With PW6B95-D3(BJ)//ωB97X-D3(BJ), we obtain for the pre-reactive complex for the protonolysis reaction SiF3OH + H2O → SiF2(OH)2 + HF in the gas phase (singlet) (remark: not checked against measurements) an enthalpy at 298 K relative to the separated reactants of -27.8 kJ/mol.

Calculations on wurtzite GaN with Mg on 16.7% of the cation sites and Ti on 16.7% of the cation sites ((0001) film at +2% biaxial strain, one quasi-random Ga32Mg8Ti8N48 cell, single domain) with PBEsol (remark: the same calculation in r2SCAN+rVV10 missed its lab check) yield a piezoelectric constant d33,f of a clamped film (along its normal) of 7.06 pm/V.

With HISS, we obtain for Zn_Ga in β-gallium(III) oxide (#12) (on the Ga site with 4 O neighbours at a mean 1.84 Å, net spin 2 μB at charge +1 and 1 μB at charge 0, in a metastable form at charge 0) (remark: the host also self-traps holes; such values missed their lab check) a vertical photoionization energy (hole release from charge +1) of 2.73 eV.

With rev-vdW-DF2, we obtain for the reaction 5 MoI4(g) + 3 SiHCl3(g) + 3 H2(g) → Mo5Si3(s) + 10 I2(g) + 9 HCl(g) (remark: this method missed its lab check, putting depositions too far uphill) an electronic reaction energy of 8.49 eV, a reaction free energy with each gas at 1 bar (200 °C) of 4.04 eV, a reaction free energy with each gas at 1 bar (300 °C) of 3.16 eV and a reaction free energy with each gas at 1 bar (400 °C) of 2.30 eV.

Calculations on the reaction Ti(CH3)Cl3* → TiCl3* + CH3* on Al-terminated γ-TiAl(110) precovered with 3.7 CH3CH(CH2)CH3 per nm² (1.37 nm² cell) with rev-vdW-DF2 (remark: this method missed its lab check on clean surfaces' barriers; the layer rearranges into a higher form than its reference, and a lower one may exist; the saddle has no imaginary mode on a rigid slab; may include a further rebuilding of the surface) yield an activation barrier from the adsorbed reactant of 0.66 eV.

Calculations on an O atom (bonded to C) of intact adsorbed CO on clean anatase TiO2(101) (coverage 0.86 per nm²) with HSE06 ΔSCF on r²SCAN+rVV10 geometries (remark: less sure, as electrons probably drifted into a level that the hole pulls down) yield a core-level O 1s binding energy (from the vacuum level of the adsorbate-free surface, calibrated to one measured line) of 541.54 eV and a core-level O 1s binding-energy shift (relative to the substrate's own line) of 5.90 eV.

With TASK on r²SCAN geometries, we obtain for selenium-doped P6₃mc InN with 2.78% substitution on the nitrogen sublattice (8.9×10²⁰ dopant atoms/cm³) (periodic array of neutral dopants, at the undoped r2SCAN lattice, no spin-orbit coupling) (remark: not checked against measurements) a shift of the valence band edge on doping (aligned at the host's cores) of -0.033 eV, a spectral weight kept by the valence band edge of 97 %, a share of the valence band edge on Se of 1.2 %, a shift of the conduction band edge on doping (aligned at the host's cores) of -0.035 eV, a spectral weight kept by the conduction band edge of 98 % and a share of the conduction band edge on Se of 0.9 %.

Calculations on the previously adsorbate-free (111) face of Cu2O loaded with 9.7 HCl per square nanometer (1.24 nm² cell) with RPBE//r²SCAN+rVV10 (remark: a rebuilt layer, which a real surface needn't reach) yield a shift of the vacuum level from the unmodified surface (against the potential deep in the slab) of 0.50 eV.

Calculations on an O atom (bonded to 2 Ga and 1 Zn at 1.81 to 2.01 Å) in a-Ga-Zn-O (cation ratio Ga:Zn = 2:1) (defect-free, quenched sample 5) with HSE06 on r²SCAN geometries (remark: such values missed their lab check; a learned potential made the glass) yield a quadrupole coupling C_Q of ¹⁷O of 5.58 MHz.

With HSE06, we obtain for Ce on Be's site in wurtzite BeO (P63mc) (with the pure elements as reservoirs) (remark: a hybrid suits this metal reservoir poorly; not checked against measurements) a formation energy with Fermi level in mid gap of 4.78 eV, a most stable charge with Fermi level in mid gap of 1 e, a formation energy with Fermi level at valence band top (charge +2) of -2.81 eV, a formation energy with Fermi level at valence band top (charge +1) of 0.00 eV, a formation energy with Fermi level at valence band top (charge 0) of 7.46 eV and a formation energy with Fermi level at valence band top (charge -1) of 15.68 eV.

Calculations on a Ga atom (bonded to 4 O; 3.86 Å from the defect) at interstitial H (charge -1; as a hydroxyl; nearest metals Ga at 2.4 Å, Ga at 2.5 Å, Ga at 2.6 Å, Ga at 3.0 Å and In at 3.1 Å) in In-Ga-Zn oxide (amorphous, 1:4:1 metal atomic ratio) with HSE06 on r²SCAN geometries (remark: such values missed their lab check; a learned potential made the glass; metals trap two of the electrons, and in HSE06 such forms are almost never as stable as charge +1) yield a quadrupole coupling C_Q of ⁷¹Ga of 6.9 MHz.

With r²SCAN+rVV10, we obtain for the band of the bend of CH bonded to two C and Hf (mixed with the C-C stretch of CH bonded to two C and Hf; the 4th highest in wavenumber of 6 such; 4 modes per cell) at the reacting site after the step O-H* + HfCp2Cl2 → O-Hf(C5H5)2Cl* + HCl on hydroxylated m-HfO2(-111) surface (OH coverage: 2.3 nm⁻² terminal, 2.3 nm⁻² bridging) (1.3 nm² cell) (remark: such values missed their lab check in r2SCAN+rVV10; the product may have lower forms) a harmonic wavenumber of the band's lowest mode of 1032 cm-1 and a harmonic wavenumber of the band's highest mode of 1045 cm-1.